reaction cyclo[C(CH3)(NCH3)N(CH3)SiH2]* → SiH2C(CH3)(NCH3)2* on Ni/Si-terminated NiSi(010) (axes b < a < c)
functional: harmonic transition-state theory on optB88-vdW//rev-vdW-DF2
remark: the same calculation in rev-vdW-DF2 missed its lab check on barriers; a bond is so stretched that an adsorbate may be little more than its pieces; the barrier may be far too high, as the path may not begin at the reactant's lowest pose; only an estimate, as no saddle converged
base-10 logarithm of the forward reaction rate constant in s⁻¹ at 200 °C: 10.0
base-10 logarithm of the forward reaction rate constant in s⁻¹ at 300 °C: 10.6
base-10 logarithm of the forward reaction rate constant in s⁻¹ at 400 °C: 11.0

MoCl₅* → MoCl₄* + Cl* on the Si-terminated tetragonal MoSi₂(112) surface with 6.5 CH₃/nm² preadsorbed, in-plane cell area 1.24 nm²
functional: harmonic transition-state theory on optB88-vdW//rev-vdW-DF2
remark: the same calculation in rev-vdW-DF2 missed its lab check on clean surfaces' barriers; the layer has a lower arrangement that the search missed; the surface itself rearranges; may include a further rebuilding of the surface; any barrier to entering the layer is left out; may be too fast, as any rise to the separated fragments isn't counted
decadic logarithm of the reactive sticking coefficient at 300 °C in the absence of blocking by the layer: 0.0

wurtzite ZnO, vanadium dopant on a Zn site, charge +1, spin 1, about C3v symmetry, nucleus: Zn with 4 O at 1.95 to 2.02 Å, 3.27 Å from the atom with the most spin, mean of 6 alike
functional: r2SCAN on HSE06 geometries
remark: the isotropic part lacks core polarization
a_iso(⁶⁷Zn): 4.00 MHz
axial hyperfine parameter b(⁶⁷Zn) (where A∥ = a + 2b): 0.20 MHz

amorphous Ga-Zn oxide (Ga:Zn = 2:1), O atom (bonded to 3 Ga; 2.59 Å from the defect) at an O vacancy (charge 0; the missing O was bonded to 3 Ga; nearest metals Ga at 1.4 Å, Ga at 1.5 Å, Ga at 2.8 Å, Ga at 3.4 Å and Ga at 3.6 Å)
functional: HSE06 on r2SCAN geometries
remark: such values missed their lab check; a learned potential made the glass; includes a lasting rearrangement of the glass
C_Q (e²qQ/h) of ¹⁷O: 6.74 MHz

amorphous indium gallium zinc oxide with an atomic ratio of In:Ga:Zn = 10:1:1, O atom (bonded to 3 In and 1 Zn; 3.52 Å from the defect) at interstitial H (charge -1; as a hydroxyl; nearest metals In at 2.4 Å, In at 2.5 Å, In at 2.7 Å, In at 2.9 Å and Ga at 3.2 Å)
functional: r2SCAN
remark: such values missed their lab check; a learned potential made the glass; it may ionize in a larger cell; metals trap two of the electrons, and in HSE06 such forms are almost never as stable as charge +1; includes a lasting rearrangement of the glass
C_Q (e²qQ/h) of ¹⁷O: -3.47 MHz
asymmetry parameter η of the electric field gradient tensor: 0.53

gas-phase ion-pair formation e⁻ + Mn(iPr-amd)2 → Mn(iPr-amd)⁺ + iPr-amd⁻ + e⁻, iPr-amd: N,N'-diisopropylacetamidinato
functional: ωB97M-V//ωB97X-D3(BJ)
remark: not checked against measurements
thermochemical threshold at 0 K: 8.03 eV

cubic Y2O3 [Ia-3], Al on Y's site next to N on O's site, charge +3, C1 symmetry, local vibrational mode: the 3rd highest of 6
functional: HSE06 at r2SCAN's lattice
remark: its lab check passed, but had no case like this
harmonic frequency: 713 1/cm

amorphous In-Ga oxide (In:Ga = 3:1), Ga atom (bonded to 4 O; 3.90 Å from the defect) at an O vacancy holding one H (charge +1; as H on metal; the missing O was bonded to 3 In and 1 Ga; nearest metals In at 2.1 Å, Ga at 2.2 Å, In at 2.2 Å, In at 2.5 Å and In at 3.4 Å)
functional: r2SCAN
remark: not checked against measurements; a learned potential made the glass; without the cell's charged background, about 0.2 eV higher per unit of positive charge; with the core hole its sign may differ
Ga 1s XPS binding energy shift (initial-state approximation) referenced to the mean of all Ga sites in the defect-free film: 0.04 eV
initial-state Ga 1s core-level shift (CLS) from the same atom's binding energy in the pristine structure: 0.10 eV

the gas-phase protolysis SiHI(CH3)2 + HI → SiHI2CH3 + CH4
functional: transition-state theory with Eckart tunneling on PW6B95-D3(BJ)//ωB97X-D3(BJ)
remark: the same calculation in ωB97M-V missed its lab check on rates
log10(k∞/cm³ molecule⁻¹ s⁻¹) at 100 °C: -34.3
log10(k∞/cm³ molecule⁻¹ s⁻¹) at 200 °C: -29.9
log10(k∞/cm³ molecule⁻¹ s⁻¹) at 300 °C: -27.0
log10(k∞/cm³ molecule⁻¹ s⁻¹) at 400 °C: -25.0

a-HfO₂ (6.7 OH/nm²), C atom (in C8H24N4Ta; bonded to 3 H and N; one of 8 alike) of the adsorbed product of the step O-H* + Ta(NMe2)5 → O-Ta(NMe2)4* + HNMe2, adsorbate coverage of 0.84 per nm²
functional: PBEsol ΔSCF on r2SCAN+rVV10 geometries
remark: not checked against measurements; one small patch, and a learned potential made the glass; the product may have lower forms
C 1s CLS relative to the C bound to 3 H and N in gas-phase PDMAT: -0.29 eV

Ga₂O₃ (amorphous), O atom (bonded to 3 Ga; 2.87 Å from the defect) at an O vacancy (charge +2; the missing O was bonded to 3 Ga; nearest metals Ga at 1.7 Å, Ga at 2.1 Å, Ga at 2.8 Å, Ga at 3.1 Å and Ga at 3.6 Å)
functional: LAK on r2SCAN geometries
remark: such values missed their lab check; a learned potential made the glass; includes a lasting rearrangement of the glass
C_Q (e²qQ/h) of ¹⁷O: 5.01 MHz

Ruddlesden-Popper Sr5Ti4O13, (001) film clamped to the lattice of LaNiO3, space group Ccce, the ideal Ruddlesden-Popper cell's axes a ≤ b, single domain at 0 K and fixed strain
functional: r2SCAN+rVV10 with PBEsol's Born charges and ε∞
remark: this method missed its lab check
mean static relative permittivity: 81.4
static dielectric constant εs normal to the film plane: 78.2
static κ along the a axis: 82.9
static dielectric constant along b: 82.9
total (ionic + electronic) dielectric constant in the c direction: 78.2

reaction Ir(EtCp)(cod)* → Ir(cyclo[CCH2CH2CHCHCH2CH2CH])(EtCp)* + H* on Ir(211) precovered with 5.5 H per nm², 1.82 nm² cell, cod: 1,5-cyclooctadiene
functional: harmonic transition-state theory on rev-vdW-DF2
remark: this method missed its lab check on clean surfaces' barriers; the barrier may be far too high, as the path may not begin at the reactant's lowest pose; any barrier to entering the layer is left out; may be too fast, as any rise to the separated fragments isn't counted
decadic logarithm of the reactive sticking coefficient at 300 °C in the absence of blocking by the layer: 0.0

clean Ni(111) surface, O atom (in CO; bonded to C) of the adsorbed product of the step CoCp(CO)2 → Co(C5H5)(CO)* + CO*, adsorbate coverage of 1.20 per nm²
functional: r2SCAN on r2SCAN+rVV10 geometries
remark: the product may have lower forms
atoms-in-molecules (AIM) charge on O in the ground state: -1.11 e
QTAIM charge of O in the presence of the core hole, including the hole's charge: -0.73 e
adsorbate's uptake of Bader electrons in response to core ionisation (overstates the charge transfer): 0.94

amorphous InGaZnO₄ with a surface OH density of 6.9 nm⁻², band of the Zn-C stretch of CH2 bonded to C and Zn (mixed with the Ga-O stretch of O bonded to Ga, In and Zn; one mode per cell) at the reacting site after the step O-H* + ZnEt2 → O-ZnEt* + C2H6, in-plane cell area of 1.2 nm²
functional: PBEsol
remark: not checked against measurements; one small patch, and a learned potential made the glass; the product may have lower forms
IR intensity per cell from the dynamic dipole normal to the surface: 4.2 km/mol

bare p(2x2) Ge(100) slab with buckled Ge–Ge dimers, band of the C-H stretch of CH3 bonded to N (the lower in wavenumber of 2 such; one mode per cell) at the reacting site after the step Hf(NEtMe)4 → Hf(NEtMe)3* + NEtMe*, in-plane cell area of 1.3 nm²
functional: rev-vdW-DF2
remark: the product may have lower forms
harmonic vibrational frequency: 2812 1/cm

amorphous indium gallium zinc oxide with an atomic ratio of In:Ga:Zn = 3:2:1, O atom (bonded to 2 In and 2 Ga; 3.49 Å from the defect) at an O vacancy with one H 2.0 Å away (charge -1; as H on metal; the missing O was bonded to 3 In and 1 Ga; the metals nearest to the vacant site are Ga at 1.8 Å, In at 1.8 Å, In at 2.2 Å, In at 2.4 Å and Ga at 3.8 Å)
functional: HSE06 on r2SCAN geometries
remark: such values missed their lab check; a learned potential made the glass; it may ionize in a larger cell; metals trap two of the electrons, and in HSE06 such forms are almost never as stable as charge +1
C_Q (e²qQ/h) of ¹⁷O: 3.44 MHz

a single Zn adatom on Zr(0001)
functional: PBEsol
shortest distance to an Zr atom at the most stable adsorption site: 2.79 Å
adatom height at the lowest-energy site, relative to the outermost atom of the clean surface: 2.02 Å
absolute value of the Hirshfeld-projected spin moment on the adatom, most stable site: 0.00 μ_B
energy cost of moving from the fcc to the hcp hollow: -0.108 eV

Al(dmap)I2 adsorbed on Al/Cu-terminated η2-CuAl(001) (axes b < c < a), dmap: 1-dimethylamino-2-propoxide
functional: rev-vdW-DF2
remark: some starts fell apart, so it may be short-lived
smallest bond length between Al of the adsorbate and Cu of the surface: 2.35 Å
d_min(Al_ads-Al_surf): 2.84 Å
smallest bond length between O of the adsorbate and Al of the surface: 1.92 Å
smallest bond length between N of the adsorbate and Al of the surface: 2.19 Å
smallest bond length between I of the adsorbate and Al of the surface: 2.81 Å
max. C-C bond length (adsorbate): 1.53 Å

rutile SnO₂, Cd_Sn center, total magnetic moment 1 μB for q = -1 and 0 μB for q = -2
functional: HSE06 + one-dimensional multiphonon theory
remark: such values missed their lab check badly, and real capture can be far faster
direct multiphonon electron capture cross-section at 300 K, charge state -1: 4.5e-20 cm²
direct multiphonon electron capture cross-section at 150 K, charge state -1: 7e-21 cm²
direct multiphonon electron capture cross-section at 450 K, charge state -1: 1.9e-19 cm²
electron trapping coefficient at 300 K via direct multiphonon emission, trap charge state -1 prior to capture: 1.1e-12 cm³/s
thermal activation energy of σn near 300 K, electron capture at q = -1: 0.08 eV

oxygen vacancy in amorphous In–Ga–Zn–O (In:Ga:Zn = 4:2:3)
functional: HISS
remark: a learned potential made the glass; not checked against measurements
σ over sites of the lowest single-hop barrier for vacancy migration, charge +2: 0.27 eV

SrF₂ (bulk) [Fm-3m], etch reaction SrF2(s) + 2 CH3OH(g) → Sr(OCH3)2(g) + 2 HF(g)
functional: rev-vdW-DF2//r2SCAN+rVV10
remark: only r2SCAN+rVV10 has a lab check's verdict
overall energy of reaction per atom etched: 5.58 eV

alpha-quartz GeO₂ [P3₁21], Al_Ge–Hf_Ge complex, charge 0, spin 1/2, about C1 symmetry, nucleus: Al with 4 O at 1.71 to 1.81 Å, part of the defect, 1.81 Å from the atom with the most spin
functional: DD-PBE0 on HSE06 geometries
remark: HSE06, which gave the structure, may spread the hole too far; the isotropic part lacks core polarization
isotropic component of the aluminum-27 hyperfine interaction: -29.8 MHz
b(²⁷Al) = (A∥ − A_iso)/2: 0.92 MHz

missing O atom with Cl added, near the boundary of amorphous HfO₂ on amorphous SiO₂, depth in a-HfO₂ = 2.7 Å, relative to interface 1
functional: HISS
remark: one site in one model; involves a charge at which the stack's own anions bond to each other; the same calculation in HSE06 missed its lab check
(+3/+1) charge transition level above the VBM of amorphous HfO₂: 1.23 eV

breaking of the Si-N bond by H₂PO₄⁻(aq) in SiN_x modeled as the cluster Si(NH₂)(OH)₂-NHSiH₃, microsolvated by 3 extra waters, 1 mol/L etchant, associative route
functional: ωB97M-V/SMD//B3LYP-D4
remark: this method missed its lab check
reactant-complex free energy at 25 °C, referenced to the free reactants: 4.3 kJ mol⁻¹
G(TS1) − G(separated reactants) for Si–O formation at 25 °C: 22.3 kJ mol⁻¹
free-energy difference at 25 °C (first intermediate, an adduct, minus separated reactants): -29.8 kJ mol⁻¹
free energy of the hydrogen-transfer transition state TS2 with respect to the isolated reactants at 25 °C: 5.3 kJ mol⁻¹
ΔG(IM2) relative to isolated reactants (adduct, T = 25 °C): -3.3 kJ mol⁻¹
Gibbs free energy of TS3 (Si-N bond cleavage) relative to the separated reactants at 25 °C: 9.3 kJ mol⁻¹

amorphous indium gallium zinc oxide with an atomic ratio of In:Ga:Zn = 1:2:1, 18 Zn atoms, undefected host, quenched structure no. 7
functional: r2SCAN
remark: not checked against measurements; a learned potential made the glass
site-to-site standard deviation of the initial-state zinc 1s core-level shift: 0.27 eV
lowest Zn 1s binding energy relative to the mean over Zn atoms (initial state): -0.72 eV
highest initial-state Zn 1s binding energy minus the mean for the same atoms: 0.40 eV

amorphous indium gallium zinc oxide with an atomic ratio of In:Ga:Zn = 2:1:3, O atom (bonded to 4 Zn; 3.73 Å from the defect) at an O vacancy holding two H (charge +2; as one H on metal and a hydroxyl; the missing O was bonded to 1 Ga and 3 Zn; nearest metals Zn at 1.9 Å, Zn at 2.0 Å, Zn at 2.3 Å, Ga at 3.1 Å and Zn at 3.4 Å)
functional: r2SCAN
remark: such values missed their lab check; a learned potential made the glass
C_Q (e²qQ/h) of ¹⁷O: -1.47 MHz
asymmetry parameter η of the electric field gradient tensor: 0.30

B-Ta₂O₅, B_O center, 8f Wyckoff site, 2 Ta neighbours, mean distance 1.92 Å
functional: HSE06
remark: this charge state isn't settled
distance between B and its nearest neighbor O in the +5 charge state: 1.41 Å
B displacement from the ideal lattice site, charge state +5: 2.23 Å
distance between B and its nearest neighbor O in the +3 charge state: 1.37 Å
B displacement from the ideal lattice site, charge state +3: 1.65 Å
distance between B and its nearest neighbor O in the -1 charge state: 1.40 Å
B displacement from the ideal lattice site, charge state -1: 1.29 Å

Ta diffusion along the Σ5(310)[001] symmetric tilt GB in bcc Mo
functional: RPBE
remark: the same calculation in r2SCAN missed its lab check; may depend on the cell's width
diffusion activation energy along [001], including any defect formation: 3.03 eV
activation energy in the easiest direction minus the bulk value: -0.99 eV
activation energy of the triple product sδD_gb minus that of bulk diffusion (easiest direction): -0.96 eV

orthorhombic (Pca2_1) HfO₂(001) ferroelectric capacitor with Ti-terminated TiN(111) electrodes at zero bias, 8 cation planes thick, rock-salt TiN strained to fit the film, abrupt single-domain model, polarization counted from cubic fluorite, with 1/2 O removed and 1/2 F added for each outermost cation at its top interface, polarized away from the top interface
functional: TASK on r2SCAN+rVV10 geometries
remark: the same calculation in HSE06 missed its lab check
EC − EF at the interface that the polarisation points away from: 1.71 eV
Schottky barrier for electrons ΦBn (P toward the contact): 1.66 eV
p-type SBH (polarization away from the interface): 4.13 eV
p-type Schottky barrier with polarisation pointing towards the interface: 4.18 eV

amorphous oxide of In and Zn in the atomic ratio 2:1, O atom (bonded to 3 In and 1 Zn; to 4 In without the defect; 3.33 Å from the defect) at an O vacancy holding one H (charge -1; as H on metal; the missing O was bonded to 3 In; nearest metals In at 1.9 Å, In at 2.0 Å, In at 2.7 Å, Zn at 3.0 Å and Zn at 3.1 Å)
functional: HSE06 on r2SCAN geometries
remark: such values missed their lab check; a learned potential made the glass; it may ionize in a larger cell; metals trap two of the electrons, and in HSE06 such forms are almost never as stable as charge +1
C_Q (e²qQ/h) of ¹⁷O: 3.06 MHz

gas-phase formation of Zn(SiH₃)(CH₃) and CH₄ from Zn(CH₃)₂ and SiH₄ by silylation
functional: ωB97X-D3(BJ)
ΔS_rxn at 298 K and 1 bar: 5.5 J/(mol K)